DFT results

When a random alloy of Ca2GaAlO5 (Ima2) is calculated with r2SCAN meta-GGA, the ΔH$_{f}$ is -2.97 eV per atom.
When a N dopant on a S site in Pd$_{3}$P$_{2}$S$_{8}$ (No. 164) (crystallographic site 6i, (x, y, z) = (0.18, 0.82, 0.19)) is calculated with r2SCAN+rVV10 with HSE06 band edges, the ZPL energy for electron capture by the 0 charge state is 1.43 eV, the Franck–Condon shift for electron capture at charge 0 is 0.29 eV, the average phonon energy for electron capture in charge state 0 is 49 meV, the lower bound on the Huang–Rhys factor S for electron capture in charge state 0 is 5.9, the classical barrier for nonradiative electron capture in the 0 charge state is 1.13 eV and the photoluminescence peak energy for radiative recombination of a conduction-band electron with the defect in charge state 0 is 1.14 eV.